Calculated properties

Task: estimate the r²SCAN result for the orthorhombic palladium telluride Pd4Te (010) surface (space group Fdd2) (t_film = 6.6 Å).
Answer: work function 4.51 eV

Q: What does r²SCAN+SOC give for TaV5W6 (space group Immm) (remark: doubtful: it includes the strain energy of another functional's geometry)?
A: The formation energy is -0.05 eV/atom.

Task: estimate the optPBE-vdW result for tetragonal calcium rhodium cobalt phosphide CaRhCoP2 (space group I-4m2).
Answer: theoretical band gap 0.00 eV

Task: estimate the r²SCAN+D3(BJ) result for monoclinic tantalum vanadium tin sulfide TaV2SnS8 (space group P2/m).
Answer: magnetic moment 0.25 μB/atom

Q: What does MACE-MPA-0 (machine-learned potential) give for orthorhombic GaAl3As3Sb (space group Amm2)?
A: The bulk modulus is 66 GPa.

Q: What does HSE give for Ga_Cd (site 2 of 5) in trigonal cadmium zinc sulfide Cd5Zn3S8 (space group P3m1) (1 in every 15 substituted) (remark: doubtful: it includes the strain energy of another functional's geometry)?
A: The substitution energy is 1.05 eV.

Task: estimate the HSE result for Pt_Pd (q = 0) in tetragonal Fe3PtPdNi3 intermetallic (space group P4mm) (calculated in a cell of 32 atoms).
Answer: density of states within about 0.4 eV of the Fermi level 0.353 states/eV per atom, spin polarisation near the Fermi level -54.37 %, net spin moment of the cell 51.19 μB and largest spin moment on one atom 3.495 μB

Task: estimate the LDA result for orthorhombic vanadium boride V3B2 (space group Cmcm).
Answer: density of states within about 0.4 eV of the Fermi level 0.609 states/eV per atom